Computed values

α-aluminium oxide, Cl_O, charge +1 by r²SCAN (remark: such values missed their lab check, which had only other elements) → initial-state Al 2p binding-energy shift from the perfect crystal (mean over 2 atoms 2.1 Å from the defect's centre) 0.54 eV, initial-state Al 2p binding-energy shift from the perfect crystal (mean over 2 atoms 2.3 Å from the defect's centre) 0.73 eV
wurtzite aluminum nitride, (V_N–H_i) defect complex, charge -2 by r²SCAN (remark: such values missed their lab check, which had only other elements) → initial-state Al 2p binding-energy shift from the perfect crystal (one atom 3.5 Å from the defect's centre, the higher in value of 2 sorts there) -0.80 eV